Within RPBE//rev-vdW-DF2, the reaction Ni(iPr-dad)2(g) + 10 CH3CH2OH(g) → Ni(s) + 10 CH2CHOH(g) + 4 HCN(g) + 12 CH4(g) (iPr-dad: 1,4-diisopropyl-1,4-diazabutadiene) (remark: this method missed its lab check, putting depositions too far uphill) is found to have an electronic reaction energy of 5.59 eV, a reaction free energy with each gas at 1 bar (200 °C) of -7.01 eV, a reaction free energy with each gas at 1 bar (300 °C) of -9.28 eV and a reaction free energy with each gas at 1 bar (400 °C) of -11.55 eV.